Simulation summary

With PBE, we obtain for a (110)-oriented film of TaC (thickness ≈ 8 Å) a workfunction of 4.00 eV.